Simulation summary

Q: What does r²SCAN give for Hf3GeO8 [#65] (external pressure of 12 GPa)?
A: The distance from O to its farthest first-shell neighbor is 2.513 Å and the ΔV/V is -4.084 %.

Task: estimate the DFT-LDA result for Ta2O5 [#65].
Answer: distance from O to its farthest first-shell neighbor 2.179 Å

Task: estimate the GGA-PBE result for Al3As2PO12 [#5] (uniaxially strained by +1.6% along [001]).
Answer: distance from O to its farthest first-shell neighbor 1.771 Å and average transverse strain -0.348 %

Q: What does r²SCAN give for Na3LiNb4O12 [#5] ((001) plane strained biaxially by -0.75%)?
A: The distance from O to its farthest first-shell neighbor is 2.284 Å and the strain perpendicular to the (001) plane is 0.245 %.

Q: What does GGA-PBEsol give for LaYHf2O7 [Imma] (-1% biaxial strain in the (100) plane)?
A: The distance from O to its farthest first-shell neighbor is 2.351 Å and the strain perpendicular to the (100) plane is 0.782 %.

Q: What does GGA-PBEsol give for BaSrZn2O2S2 [Amm2] (-0.75% biaxial strain in the (001) plane)?
A: The distance from O to its farthest first-shell neighbor is 1.972 Å and the strain perpendicular to the (001) plane is 0.636 %.

Task: estimate the GGA-PBEsol result for Ca3MnO4 [#12] ((010) plane strained biaxially by +0.5%).
Answer: distance from O to its farthest first-shell neighbor 2.408 Å and strain perpendicular to the (010) plane -0.341 %

Task: estimate the GGA-PBE result for Mg4HfSiO8 [C2/m] (-1% uniaxial strain along [010]).
Answer: distance from O to its farthest first-shell neighbor 2.139 Å and average transverse strain 0.282 %